Calculated properties

## C54 NbSi2 (Fddd, orthorhombic)
r2SCAN results
enthalpy of formation: -0.51 eV/atom
measured: NbSi2 (P6222): formation enthalpy -32.1 kcal/mol (298 K)

## MgRuS2 (P-3m1)
r2SCAN results
enthalpy of formation: -0.88 eV/atom

## CdInF3 (Pnma)
HSE06 results
enthalpy of formation: -2.03 eV/atom

## LiMgBN2 (I-4m2, tetragonal)
r2SCAN results
enthalpy of formation: -1.08 eV/atom

## Te2O5 (P21, monoclinic)
r2SCAN results
enthalpy of formation: -1.00 eV/atom

## SrSn3Nb8O24 (C2, monoclinic)
r2SCAN results
enthalpy of formation: -2.71 eV/atom

## ZnBe3O4 (I-42m)
r2SCAN results
enthalpy of formation: -2.56 eV/atom

## Ru3SeS5 (P212121, orthorhombic)
r2SCAN results
enthalpy of formation: -0.66 eV/atom